{"compound": "RuTi", "space_group": "Pm-3m", "system": "dissolved Sc, rich limits set by the pure elements or spontaneous vacancies, ignoring other compounds", "method": "RPBE on r2SCAN geometries", "remark": "the same calculation in r2SCAN missed its lab check; may not be converged with the cell's size; this route is in doubt", "equilibrium activation energy Q for diffusion via Ru vacancies in the Ru-rich limit, measured from its lowest-energy site [eV]": 9.82, "activation energy for Ru-vacancy-mediated diffusion at equilibrium under Ti-rich conditions, referenced to the most stable site [eV]": 5.38}
{"compound": "RuSi", "space_group": "Pm-3m", "system": "dissolved Mn, rich limits set by the pure elements or spontaneous vacancies, ignoring other compounds", "method": "optB86b-vdW on r2SCAN geometries", "remark": "the same calculation in r2SCAN missed its lab check; this route is in doubt", "equilibrium activation energy Q for diffusion via Ru vacancies in the Ru-rich limit, measured from its lowest-energy site [eV]": 5.45, "activation energy for Ru-vacancy-mediated diffusion at equilibrium under Si-rich conditions, referenced to the most stable site [eV]": 4.85}
{"compound": "RuAl", "space_group": "No. 221", "system": "Zr impurity, rich limits from the elemental reference phases or the onset of spontaneous vacancy formation, neglecting secondary compound phases", "method": "optB86b-vdW on r2SCAN geometries", "remark": "the same calculation in r2SCAN missed its lab check; this route is in doubt", "equilibrium activation energy Q for diffusion via Ru vacancies in the Ru-rich limit, measured from its lowest-energy site [eV]": 5.52, "activation energy for Al-vacancy-mediated diffusion at equilibrium under Ru-rich conditions, referenced to the most stable site [eV]": 5.40, "activation energy for Ru-vacancy-mediated diffusion at equilibrium under Al-rich conditions, referenced to the most stable site [eV]": 2.52, "equilibrium activation energy Q for diffusion via Al vacancies in the Al-rich limit, measured from its lowest-energy site [eV]": 7.43}
{"compound": "Ru2Al3", "space_group": "No. 139", "system": "Ag impurity, rich limits from the elemental reference phases or the onset of spontaneous vacancy formation, neglecting secondary compound phases", "method": "PBEsol on r2SCAN geometries", "remark": "the same calculation in r2SCAN missed its lab check; this route is in doubt", "equilibrium activation energy Q for diffusion via Ru vacancies in the Ru-rich limit, measured from its lowest-energy site [eV]": 5.52, "activation energy for Al-vacancy-mediated diffusion at equilibrium under Ru-rich conditions, referenced to the most stable site [eV]": 2.91, "activation energy for Ru-vacancy-mediated diffusion at equilibrium under Al-rich conditions, referenced to the most stable site [eV]": 3.84, "equilibrium activation energy Q for diffusion via Al vacancies in the Al-rich limit, measured from its lowest-energy site [eV]": 6.83}